| formula | case | functional | remark | result |
|---|---|---|---|---|
| 4H-SiC | B on the C site complexed with a C self-interstitial, 4H polytype, charge 0, spin 1/2, on the quasi-cubic site of C, about Cs symmetry, nucleus: C with 4 Si at 1.85 to 1.89 Å, 2.8 Å from the atom with the most spin, mean of 2 alike | DFT-HSE06 | this charge is never the stable one | A_iso(¹³C) 18.8 MHz; axial component b of the carbon-13 hyperfine tensor (A∥ = a + 2b) 1.81 MHz; spin density integrated over the atom's Voronoi cell 0.019 electrons; l = 0 projected spin population in the atom's PAW sphere 0.003 electrons; PAW-sphere p spin population of the atom 0.008 electrons |
| diamond (C) | substitutional As complexed with a vacancy, charge +1, spin 1, about D3d symmetry, nucleus: C with 4 C at 1.53 to 1.55 Å, 2.44 Å from the atom with the most spin, mean of 12 alike | DD-PBE0 on HSE06 geometries | - | A_iso(¹³C) 3.23 MHz; axial component b of the carbon-13 hyperfine tensor (A∥ = a + 2b) 1.39 MHz; spin density integrated over the atom's Voronoi cell 0.018 electrons |